DFT results

Crystal; Symmetry; Theory; Result; observed
VHf3O8; Immm; r2SCAN meta-GGA; "density 8.323 g/cm³; mean distance to the nearest neighbour 1.998 Å; lattice constant a 6.321 Å; lattice constant b 6.692 Å; lattice constant c 6.739 Å; mean distance from V to its 6 nearest neighbours 1.970 Å"; -
AlS; R-3m; r²SCAN+rVV10; "density 2.247 g/cm³; mean distance to the nearest neighbour 2.310 Å; lattice constant a 3.569 Å; mean distance from the Al site to its 4 nearest neighbours 2.378 Å"; -
Ca3SrTeS3; Amm2; r2SCAN meta-GGA; "density 3.369 g/cm³; mean distance to the nearest neighbour 2.910 Å; lattice constant a 4.226 Å; lattice constant b 11.88 Å; lattice constant c 8.479 Å; mean distance from S to its 6 nearest neighbours 2.955 Å"; -
KLaSnF6; P3; DFT (PBEsol); "density 4.912 g/cm³; mean distance to the nearest neighbour 2.377 Å; lattice constant a 6.501 Å; lattice constant c 3.793 Å; mean distance from the Sn site to its 9 nearest neighbours 2.645 Å"; -
LuIn2Te2S2; Cm; r2SCAN meta-GGA; "density 6.127 g/cm³; mean distance to the nearest neighbour 2.756 Å; lattice constant a 13.58 Å; lattice constant b 4.058 Å; lattice constant c 7.214 Å; β of the conventional cell 99.12 °"; -
Ba2CuAu; R3m; r2SCAN meta-GGA; "density 5.794 g/cm³; mean distance to the nearest neighbour 3.014 Å; lattice constant a 4.608 Å; lattice constant c 25.02 Å; mean distance from the Au site to its 3 nearest neighbours 2.660 Å"; -
HgBiSb; P3m1; r2SCAN meta-GGA; "density 9.242 g/cm³; mean distance to the nearest neighbour 3.083 Å; mean distance from Sb to its 6 nearest neighbours 3.111 Å; mean distance from Bi to its 6 nearest neighbours 3.163 Å"; -
Ga6Ag2SrBa; Amm2; r2SCAN meta-GGA; "density 6.440 g/cm³; mean distance to the nearest neighbour 2.786 Å; lattice constant a 6.293 Å; lattice constant b 6.230 Å; lattice constant c 11.30 Å; mean distance from Ba to its 16 nearest neighbours 3.515 Å"; -
V2Hf2C3N; Pmmm; r2SCAN meta-GGA; "density 9.791 g/cm³; mean distance to the nearest neighbour 2.150 Å; lattice constant a 3.157 Å; lattice constant b 4.328 Å; lattice constant c 6.316 Å; mean distance from the V site to its 6 nearest neighbours 2.214 Å"; -
RuAl (ruthenium aluminide); Pmmn; DFT (PBEsol); "density 7.753 g/cm³; mean distance to the nearest neighbour 2.591 Å; lattice constant a 2.807 Å; lattice constant b 3.656 Å; lattice constant c 5.345 Å; mean distance from the Al site to its 12 nearest neighbours 2.691 Å"; RuAl (CsCl type (B2), Pm-3m): density = 7.87 g/cm³ (theoretical density)
Sc2CSe; P63/mmc; r2SCAN meta-GGA; "density 4.587 g/cm³; mean distance to the nearest neighbour 2.457 Å; lattice constant a 3.508 Å; lattice constant c 12.29 Å; mean distance from the Sc site to its 3 nearest neighbours 2.358 Å"; -
PdGdSb; F-43m; DFT (PBEsol); "density 9.103 g/cm³; mean distance to the nearest neighbour 2.837 Å; lattice constant a 6.552 Å; mean distance from the Gd site to its 4 nearest neighbours 2.837 Å"; -
MgHg2ZnTe4; I-42m; HSE06 hybrid DFT; "density 6.248 g/cm³; mean distance to the nearest neighbour 2.730 Å; lattice constant a 6.453 Å; lattice constant c 12.78 Å; mean distance from Te to its 4 nearest neighbours 2.787 Å"; -
BeB2C2; Pnnm; HSE06 hybrid DFT; "density 2.441 g/cm³; mean distance to the nearest neighbour 1.648 Å; lattice constant a 4.607 Å; lattice constant b 6.033 Å; lattice constant c 2.675 Å; mean distance from the Be site to its 12 nearest neighbours 2.156 Å"; -
Mn2V3TaTi4; Amm2; DFT (PBEsol); "density 7.496 g/cm³; mean distance to the nearest neighbour 2.546 Å; lattice constant a 4.284 Å; lattice constant b 4.286 Å; lattice constant c 15.32 Å; mean distance from V to its 14 nearest neighbours 2.824 Å"; -
InGa2Zn; Pmmm; r2SCAN meta-GGA; "density 6.859 g/cm³; mean distance to the nearest neighbour 2.787 Å; lattice constant a 2.863 Å; lattice constant b 3.176 Å; lattice constant c 8.509 Å; mean distance from the Zn site to its 12 nearest neighbours 2.848 Å"; -
V2ZrC2; Immm; r2SCAN meta-GGA; "density 5.854 g/cm³; mean distance to the nearest neighbour 2.072 Å; lattice constant a 3.113 Å; lattice constant b 3.996 Å; lattice constant c 9.900 Å; mean distance from the V site to its 4 nearest neighbours 2.024 Å"; -
AgLiMg2; Fm-3m; r2SCAN meta-GGA; "density 3.704 g/cm³; mean distance to the nearest neighbour 2.876 Å; lattice constant a 6.642 Å; mean distance from the Li site to its 8 nearest neighbours 2.876 Å"; -
B2 PtAl; Pm-3m; r2SCAN meta-GGA; "density 12.79 g/cm³; mean distance to the nearest neighbour 2.655 Å; lattice constant a 3.066 Å; mean distance from the Al site to its 8 nearest neighbours 2.655 Å"; PtAl (P213): density = 12.8 g/cm³ (X-ray)
Mg7Zn; Fm-3m; r2SCAN meta-GGA; "density 2.284 g/cm³; mean distance to the nearest neighbour 3.116 Å; lattice constant a 8.815 Å; mean distance from the Zn site to its 12 nearest neighbours 3.116 Å"; -
Ti4HfSc; P-6; r2SCAN meta-GGA; "density 5.993 g/cm³; mean distance to the nearest neighbour 2.924 Å; lattice constant a 5.295 Å; lattice constant c 4.734 Å; mean distance from Ti to its 12 nearest neighbours 2.999 Å; mean distance from Hf to its 12 nearest neighbours 3.013 Å"; -
Zn4ZrY; F-43m; r2SCAN meta-GGA; "density 6.955 g/cm³; mean distance to the nearest neighbour 2.790 Å; lattice constant a 7.499 Å; mean distance from the Zn site to its 6 nearest neighbours 2.651 Å"; -
Mg2SSe; R-3m; DFT (PBEsol); "density 3.527 g/cm³; mean distance to the nearest neighbour 2.641 Å; lattice constant a 3.759 Å; lattice constant c 18.42 Å; mean distance from the Mg site to its 6 nearest neighbours 2.659 Å"; -
AlZn3Ca; I4mm; r2SCAN meta-GGA; "density 4.583 g/cm³; mean distance to the nearest neighbour 2.660 Å; lattice constant a 4.257 Å; lattice constant c 10.52 Å; mean distance from the Ca site to its 16 nearest neighbours 3.322 Å"; -